When a Ba-on-Sr antisite defect (Ba_Sr) in Ba3SrO4 (barium strontium oxide) in Cmmm is calculated with DD-RSH-CAM, the trap level E_t − E_v (+/0) is 0.92 eV and the trap depth E_c − E_t (+/0) is 3.80 eV.
When the (110) facet of Y-Ni-Al compound YNi4Al8 in I4/mmm (outermost layer a half layer of YNi2, subsurface 2 Al) is calculated with r2SCAN, the electron work function is 3.42 eV.
When a La-site vacancy (V_La) in La2ScAlO6 (lanthanum scandium aluminum oxide) in P21/c is calculated with r2SCAN with HSE06 band edges (remark: further charges may be stable), the trap level E_t − E_v (2−/3−) is 1.34 eV and the trap depth E_c − E_t (2−/3−) is 4.57 eV.
We ran r2SCAN on the (10-10) facet of Tb-Au-In compound TbAuIn in P-62m (outermost layer a half layer of TbAuIn, subsurface In) and found that its surface formation energy is 1.32 J m-2.